formula & case & method & result \\
\hline
cation-anion co-doped m-HfO₂ (P21/c), La on 3.12% of cation sites, H on 1.56% of anion sites & relaxed lattice parameters and positions (zero stress), one Hf₃₁LaO₆₃H SQS, no configurational averaging & r²SCAN+rVV10 & mean Bader charge of La 2.12 e; mean Bader charge of Hf 2.72 e; mean Bader charge of O -1.36 e; mean Bader charge of H -0.63 e \\
polar orthorhombic HfO₂ (No. 29) with La on 6.25% of cation sites, filling adjacent cation planes perpendicular to the b axis one after another, and compensating vacancies on 1.56% of O sites & unstrained Hf₃₀La₂O₆₃ supercell & r²SCAN+rVV10 & mean Bader charge of La 2.14 e; mean Bader charge of Hf 2.73 e; mean Bader charge of O -1.36 e \\